DFT results

transition-state theory on HSE06-D3(BJ)//r2SCAN+rVV10 gives the etch step (*O)3SiF + HBr(g) → (*O)2SiBrF + *OH (HBr breaking the Si-O back bond) on OH-functionalized amorphous SiO$_2$ at 4.1 OH/nm² (reacting Si: initial d(Si-F) = 1.58 Å, d(Si-O) = 1.60, 1.61, 1.63 Å, 1.63 Å bond broken, 1.45 nm² supercell) (remark: r2SCAN+rVV10 missed its lab check on barriers; one patch of a glass that a learned potential made; one site of one small amorphous model; the reference surface relaxed to a lower form; the surface is metastable, as it has a lower form) a log10 of the reaction rate per free site in s⁻¹ from the gas phase at 1 Torr and 25 °C of -15.9, a log10 of the reaction rate per free site in s⁻¹ from the gas phase at 1 Torr and 250 °C of -8.1, a log10 of the reaction rate per free site in s⁻¹ from the gas phase at 1 Torr and 600 °C of -3.8, a common logarithm of the rate coefficient in s⁻¹ for crossing the barrier from the adsorbed state at 25 °C of -11.8, a common logarithm of the rate coefficient in s⁻¹ for crossing the barrier from the adsorbed state at 250 °C of -1.8 and a common logarithm of the rate coefficient in s⁻¹ for crossing the barrier from the adsorbed state at 600 °C of 3.5.